{"formula": "α-cristobalite SiO₂(101) with 4.9 Q³ silanols/nm²", "case": "C atom (in CHO2Ru; bonded to H and 2 O) of the adsorbed product of the step O-Ru(C5H5)* + HCOOH → O-Ru(O2CH)* + CpH (earlier: RuCp2 binds at O-H and loses Cp as CpH), at a coverage of 0.61/nm²", "xc": "r2SCAN on r2SCAN+rVV10 geometries", "remark": "the product may have lower forms", "ground-state q_Bader(C) [e]": 1.61, "on-site spin magnetic moment μ_s of C (ground state, no core hole) [μB]": 0.00}
{"formula": "Al(111) (clean surface)", "case": "C atom (in C6MoO5; bonded to Mo, and to 3 Al of the surface) of reacted Mo(CO)6 (split into C6MoO5 (on Al) and O (on Al)), at a coverage of 0.91/nm²", "xc": "r2SCAN on r2SCAN+rVV10 geometries", "remark": "other products may be lower", "ground-state q_Bader(C) [e]": -2.46, "Bader atomic charge q(C) in the core-hole final state, hole charge counted [e]": -2.27, "extra electrons in the adsorbate's Bader volumes with the core hole relative to the ground state (overestimate of charge transfer)": 0.77}
{"formula": "Ta(110) (clean surface)", "case": "C atom (in C2H6N; bonded to 3 H and N; one of 2 alike) of the adsorbed product of the step Ti(NMe2)4 → Ti(NMe2)3* + NMe2*, at a coverage of 0.81/nm²", "xc": "r2SCAN on r2SCAN+rVV10 geometries", "remark": "the product may have lower forms", "ground-state q_Bader(C) [e]": 0.38, "Bader atomic charge q(C) in the core-hole final state, hole charge counted [e]": -0.78, "extra electrons in the adsorbate's Bader volumes with the core hole relative to the ground state (overestimate of charge transfer)": 0.57, "difference between the highest and lowest initial-state C 1s shifts of like atoms [eV]": 0.12}
{"formula": "2H-MoS2", "sg": "P63/mmc", "case": "C on S's site next to Cl on S's site, 2H polytype, at the measured lattice, charge -1, atom: C with 3 Mo at 1.99 to 2.00 Å, part of the defect", "xc": "DFT (r2SCAN)", "C Bader charge q (ground state) [e]": -0.99}
{"formula": "clean GaAs(110) surface", "case": "C atom (bonded to O and Co; one of 2 alike) of intact adsorbed CoCp(CO)2, at a coverage of 0.74/nm²", "xc": "r2SCAN on r2SCAN+rVV10 geometries", "ground-state q_Bader(C) [e]": 1.00}
{"formula": "a-InGaZnO₄ functionalized with OH at 6.9 groups/nm²", "case": "C atom (in a molecule with no bond to the surface; bonded to 3 H and C; one of 4 alike) of intact adsorbed SiH3(NiPr2), at a coverage of 0.86/nm²", "xc": "r2SCAN on r2SCAN+rVV10 geometries", "remark": "one small patch, and a learned potential made the glass; the surface is metastable, as it has a lower form", "ground-state q_Bader(C) [e]": 0.01, "Bader atomic charge q(C) in the core-hole final state, hole charge counted [e]": -1.12, "extra electrons in the adsorbate's Bader volumes with the core hole relative to the ground state (overestimate of charge transfer)": 0.08, "difference between the highest and lowest initial-state C 1s shifts of like atoms [eV]": 0.23}
{"formula": "pristine (0001) facet of β-phase Si₃N₄", "case": "C atom (in C10H29N5Ta; bonded to 2 H and N, and to Si of the surface) of reacted Ta(NMe2)5 (split into C8H23N4Ta (on N and Si), H (on N) and C2H6N (on Si)), at a coverage of 0.67/nm²", "xc": "r2SCAN on r2SCAN+rVV10 geometries", "remark": "the surface is metastable, as it has a lower form; other products may be lower", "ground-state q_Bader(C) [e]": -0.33, "Bader atomic charge q(C) in the core-hole final state, hole charge counted [e]": -1.00, "extra electrons in the adsorbate's Bader volumes with the core hole relative to the ground state (overestimate of charge transfer)": 0.23}
{"formula": "bare Ge(100), with buckled dimers (p(2×2))", "case": "C atom (bonded to H, 2 C and Mg; C-C 1.42 Å, C-Mg 2.33 Å; one of 5 alike) of intact adsorbed MgCp2, coverage 0.78 per nm²", "xc": "r2SCAN on r2SCAN+rVV10 geometries", "remark": "partly dissociated, with a bond stretched by over 18%", "ground-state q_Bader(C) [e]": -0.25, "Bader atomic charge q(C) in the core-hole final state, hole charge counted [e]": -1.30, "extra electrons in the adsorbate's Bader volumes with the core hole relative to the ground state (overestimate of charge transfer)": 0.16, "difference between the highest and lowest initial-state C 1s shifts of like atoms [eV]": 0.12}
{"formula": "Si₀.₅Ge₀.₅(100) with OH and H coadsorbed at the Si and Ge sites, respectively, of every dimer, on alternate sides of the row", "case": "C atom (in C11H24N3Zr; bonded to H, 2 C and Zr; one of 5 alike) of reacted ZrCp(NMe2)3 (turned into C11H24N3Zr (with H from the slab, on O)), at a coverage of 0.82/nm²", "xc": "r2SCAN on r2SCAN+rVV10 geometries", "remark": "one random arrangement of the alloy; other products may be lower", "ground-state q_Bader(C) [e]": -0.08, "Bader atomic charge q(C) in the core-hole final state, hole charge counted [e]": -1.26, "extra electrons in the adsorbate's Bader volumes with the core hole relative to the ground state (overestimate of charge transfer)": 0.12, "difference between the highest and lowest initial-state C 1s shifts of like atoms [eV]": 0.05}
{"formula": "ordered Hf₀.₅Zr₀.₅O₂", "sg": "Pc", "case": "complex of C incorporated on the O sublattice and Y incorporated on the Hf sublattice, polar orthorhombic phase, Hf and Zr in alternate (001) planes, charge -1, on the O site with 2 Hf at 2.12 to 2.24 Å and 2 Zr at 2.15 to 2.26 Å, atom: C with 1 O at 1.58 Å, 1 Hf at 2.12 Å, 2 Zr at 2.12 to 2.32 Å and 1 Y at 2.45 Å, part of the defect", "xc": "DFT (r2SCAN)", "C Bader charge q (ground state) [e]": -1.01}
{"formula": "TaN(100) (cubic, clean, distorted)", "case": "C atom (bonded to 2 O and C, and to N of the surface) of intact adsorbed EtCOOH, at a coverage of 0.65/nm²", "xc": "r2SCAN on r2SCAN+rVV10 geometries", "remark": "the thin slab distorts; the surface is metastable, as it has a lower form; at best metastable, as a reacted form is lower", "ground-state q_Bader(C) [e]": 1.30, "Bader atomic charge q(C) in the core-hole final state, hole charge counted [e]": 0.17, "extra electrons in the adsorbate's Bader volumes with the core hole relative to the ground state (overestimate of charge transfer)": 0.97}
{"formula": "4H-carborundum", "case": "complex of Al incorporated on the Si sublattice and a C self-interstitial, 4H, q = -1, Si site (4 × C at 1.88–1.89 Å) + C site (4 × Si at 1.88–1.90 Å)", "xc": "DFT (r2SCAN)", "net Bader charge of one carbon atom located 2.6 Å from the centre of the defect [e]": -2.75, "net Bader charge of one carbon atom located 2.9 Å from the centre of the defect [e]": -2.76, "net Bader charge of one silicon atom located 2.9 Å from the centre of the defect [e]": 2.74, "net Bader charge of one carbon atom located 3.1 Å from the centre of the defect [e]": -2.74, "net Bader charge of one silicon atom located 3.6 Å from the centre of the defect [e]": 2.71, "net Bader charge of one carbon atom located 3.6 Å from the centre of the defect [e]": -2.71}